{"compound": "hexagonal FeHf₉Mo₄", "space_group": "P6₃/mmc, #194", "method": "r2SCAN meta-GGA", "bulk elastic modulus [GPa]": 136}
{"compound": "tetragonal Pb₃SnTe₄", "space_group": "P4/mmm, #123", "method": "r²SCAN+rVV10", "bulk elastic modulus [GPa]": 45}